Calculated properties

formula & space group & functional & total magnetic moment per atom [μB/atom] \\
\hline
CsTlTe & Pnma & DFT (PBE) & 0.00 \\